{"formula": "BaZn2Sb2", "case": "(100) film, about 13 Å thick (on the ordered crystal's own axes)", "xc": "PBEsol", "vacuum work function [eV]": 3.73}
{"formula": "HfTaSe2Te2", "sg": "Cm", "case": "sheet, 2 layers", "xc": "GAM", "remark": "doubtful", "vacuum work function [eV]": 4.22}
{"formula": "LaYInGa", "case": "film, in (110) orientation,, about 8 Å thick, with Pb for the outermost In", "xc": "r2SCAN", "vacuum work function [eV]": 3.80}
{"formula": "CoNi3Cu2", "sg": "Pmn2_1", "case": "(100) surface, 4.9 Å film", "xc": "PBEsol", "vacuum work function [eV]": 4.54}
{"formula": "Y3GaSi3", "sg": "Imm2", "case": "(010) surface, 10.4 Å film", "xc": "HSE06", "vacuum work function [eV]": 3.84}
{"formula": "MnPt5Ni6", "sg": "Cmmm", "case": "(010) surface, 11.2 Å film", "xc": "PBEsol", "vacuum work function [eV]": 5.33}
{"formula": "AlB2-type YB2", "case": "(10-11) surface, 15.9 Å film", "xc": "PBEsol", "vacuum work function [eV]": 3.23}
{"formula": "Mn2AlSi", "sg": "I4/mmm", "case": "(100) surface, 5.6 Å film", "xc": "AM05", "vacuum work function [eV]": 4.29}